ωB97M-V/SMD//B3LYP-D4 gives the second transition state in the aqueous cleavage of the Si-H bond of Si(SiH3)2(OH)-H (a cluster model of silicon) by F⁻ with NH4⁺ (3 further explicit waters, etchant at 1 mol/L, its parts already together, associative path; at this point: Si-H breaks and H transfer) a WBI(Si–H_leaving) of 0.24, an IAO partial charge of the central Si of 1.03 e and an IAO charge q(H) of the leaving atom of -0.28 e.
ωB97M-V/SMD//B3LYP-D4 predicts that the first intermediate in the aqueous cleavage of the Si-H bond of SiH(SiH3)F-H (a cluster model of silicon) by OH⁻ (3 further explicit waters, etchant at 1 mol/L, associative path; at this point: adduct) has a WBI(Si–H_leaving) of 0.90, an IAO partial charge of the central Si of 0.92 e, an IAO charge q(H) of the leaving atom of -0.20 e and a Wiberg bond order of the new Si–O bond of 0.52.
ωB97M-V/SMD//B3LYP-D4 predicts that the second transition state in the aqueous cleavage of the Si-H bond of SiH(OH)2-H by OH⁻ (3 further explicit waters, etchant at 1 mol/L, associative path; at this point: Si-H breaks) has a WBI(Si–H_leaving) of 0.27, an IAO partial charge of the central Si of 1.56 e and an IAO charge q(H) of the leaving atom of -0.42 e.
ωB97M-V/SMD//B3LYP-D4 gives the first transition state in the aqueous oxidation of the Si-H bond of SiH(GeH3)2-H (a cluster model of SiGe) by ClO⁻ (3 further explicit waters, etchant at 1 mol/L, multistep oxidation; at this point: Si-O forms) a WBI(Si–H_leaving) of 0.94, an IAO partial charge of the central Si of 0.42 e, an IAO charge q(H) of the leaving atom of -0.14 e and a Wiberg bond index of the forming Si–O bond of 0.17.
ωB97M-V/SMD//B3LYP-D4 predicts that the first transition state in the aqueous oxidation of the Si-H bond of Si(OH)3-H by ClO⁻ (3 further explicit waters, etchant at 1 mol/L, multistep oxidation; at this point: Si-O forms) has a WBI(Si–H_leaving) of 0.81, an IAO partial charge of the central Si of 1.64 e, an IAO charge q(H) of the leaving atom of -0.25 e and a Wiberg bond index of the forming Si–O bond of 0.24.
ωB97M-V/SMD//B3LYP-D4 gives the intermediate in the aqueous oxidation of the Si-H bond of Si(OSiH3)2(SiH3)-H (a cluster model of silicon's native oxide) by H2O2 with HF (3 further explicit waters, etchant at 1 mol/L, its parts already together, multistep oxidation; at this point: adduct) a WBI(Si–H_leaving) of 0.83, an IAO partial charge of the central Si of 1.19 e and an IAO charge q(H) of the leaving atom of -0.21 e.
ωB97M-V/SMD//B3LYP-D4 gives the transition state in the aqueous oxidation of the Si-H bond of SiH-H on an edge of a ten-atom cage cut from silicon and capped with H, as on a (100) face (a cluster model of silicon) by H2O2 with HCl (3 further explicit waters, etchant at 1 mol/L, its parts already together, one-step oxidation; at this point: Si-O forms, H-O forms, Si-H breaks, O-O breaks and H transfer) (remark: probably too high, as this functional overestimates saddles with a long O-O bond) a WBI(Si–H_leaving) of 0.67, an IAO partial charge of the central Si of 0.29 e, an IAO charge q(H) of the leaving atom of -0.02 e and a Wiberg bond index of the forming Si–O bond of 0.11.
ωB97M-V/SMD//B3LYP-D4 gives the first intermediate in the aqueous oxidation of the Si-H bond of Si(SiH3)2(OH)-H (a cluster model of silicon) by H2O2 with HCl (3 further explicit waters, etchant at 1 mol/L, its parts already together, multistep oxidation; at this point: adduct) a WBI(Si–H_leaving) of 0.93, an IAO partial charge of the central Si of 0.58 e and an IAO charge q(H) of the leaving atom of -0.12 e.
ωB97M-V/SMD//B3LYP-D4 predicts that the first intermediate in the aqueous cleavage of the Si-H bond of Si(SiH3)2(OH)-H (a cluster model of silicon) by water (helped by H3PO4) (3 further explicit waters, etchant at 1 mol/L, associative path; at this point: adduct) has a WBI(Si–H_leaving) of 0.80, an IAO partial charge of the central Si of 0.74 e and an IAO charge q(H) of the leaving atom of -0.24 e.
ωB97M-V/SMD//B3LYP-D4 predicts that the second transition state in the aqueous oxidation of the Si-H bond of Si(SiH3)(OH)2-H (a cluster model of silicon) by peracetic acid with HF (3 further explicit waters, etchant at 1 mol/L, its parts already together, multistep oxidation; at this point: H-O forms, Si-H breaks, O-O breaks and 4 H transfers) has a WBI(Si–H_leaving) of 0.57, an IAO partial charge of the central Si of 1.30 e and an IAO charge q(H) of the leaving atom of -0.18 e.
ωB97M-V/SMD//B3LYP-D4 gives the intermediate in the aqueous cleavage of the Si-H bond of Si(SiH3)3-H (a cluster model of silicon) by OH⁻ (6 further explicit waters, etchant at 1 mol/L, associative path; at this point: adduct) a WBI(Si–H_leaving) of 0.89, an IAO partial charge of the central Si of 0.49 e, an IAO charge q(H) of the leaving atom of -0.16 e and a Wiberg bond order of the new Si–O bond of 0.49.
ωB97M-V/SMD//B3LYP-D4 gives the intermediate in the aqueous oxidation of the Si-H bond of Si(SiH3)2(OH)-H (a cluster model of silicon) by ClO⁻ (3 further explicit waters, etchant at 1 mol/L, multistep oxidation; at this point: adduct) a WBI(Si–H_leaving) of 0.90, an IAO partial charge of the central Si of 0.71 e and an IAO charge q(H) of the leaving atom of -0.17 e.
ωB97M-V/SMD//B3LYP-D4 predicts that the transition state in the aqueous oxidation of the Si-H bond of SiH(GeH3)2-H (a cluster model of SiGe) by H2O2 with HCl (3 further explicit waters, etchant at 1 mol/L, its parts already together, one-step oxidation; at this point: Si-O forms, H-O forms, Si-H breaks, O-O breaks and H transfer) (remark: probably too high, as this functional overestimates saddles with a long O-O bond) has a WBI(Si–H_leaving) of 0.67, an IAO partial charge of the central Si of 0.33 e, an IAO charge q(H) of the leaving atom of -0.03 e and a Wiberg bond index of the forming Si–O bond of 0.11.
ωB97M-V/SMD//B3LYP-D4 predicts that the transition state in the aqueous oxidation of the Si-H bond of Si(SiH3)3-H (a cluster model of silicon) by HO2⁻ (6 further explicit waters, etchant at 1 mol/L, one-step oxidation; at this point: Si-O forms, H-O forms, Si-H breaks and O-O breaks) (remark: probably too high, as this functional overestimates saddles with a long O-O bond) has a WBI(Si–H_leaving) of 0.60, an IAO partial charge of the central Si of 0.34 e, an IAO charge q(H) of the leaving atom of -0.07 e and a Wiberg bond index of the forming Si–O bond of 0.45.
ωB97M-V/SMD//B3LYP-D4 gives the first intermediate in the aqueous cleavage of the Si-H bond of Si(SiH3)F2-H (a cluster model of silicon) by OH⁻ with N(CH3)4⁺ (3 further explicit waters, etchant at 1 mol/L, its parts already together, associative path; at this point: adduct) a WBI(Si–H_leaving) of 0.85, an IAO partial charge of the central Si of 1.32 e, an IAO charge q(H) of the leaving atom of -0.23 e and a Wiberg bond order of the new Si–O bond of 0.67.
ωB97M-V/SMD//B3LYP-D4 gives the intermediate in the aqueous cleavage of the Si-H bond of Si(OSiH3)2(SiH3)-H (a cluster model of silicon's native oxide) by HF2⁻ with NH4⁺ (3 further explicit waters, etchant at 1 mol/L, its parts already together, associative path; at this point: adduct) a WBI(Si–H_leaving) of 0.87, an IAO partial charge of the central Si of 1.22 e, an IAO charge q(H) of the leaving atom of -0.20 e and a Wiberg bond order of the new Si–F bond of 0.37.
ωB97M-V/SMD//B3LYP-D4 gives the first transition state in the aqueous oxidation of the Si-H bond of Si-H at a corner of a ten-atom cage cut from silicon and capped with H, as on a (111) face (a cluster model of silicon) by H2O2 with NH3 (3 further explicit waters, etchant at 1 mol/L, its parts already together, multistep oxidation; at this point: Si-O forms) a WBI(Si–H_leaving) of 0.93, an IAO partial charge of the central Si of 0.19 e, an IAO charge q(H) of the leaving atom of -0.11 e and a Wiberg bond index of the forming Si–O bond of 0.14.
ωB97M-V/SMD//B3LYP-D4 gives the second transition state in the aqueous oxidation of the Si-H bond of SiH(SiH3)F-H (a cluster model of silicon) by HO2⁻ (3 further explicit waters, etchant at 1 mol/L, multistep oxidation; at this point: H-O forms, Si-H breaks, O-O breaks and H transfer) (remark: probably too high, as this functional overestimates saddles with a long O-O bond) a WBI(Si–H_leaving) of 0.52, an IAO partial charge of the central Si of 1.05 e and an IAO charge q(H) of the leaving atom of -0.14 e.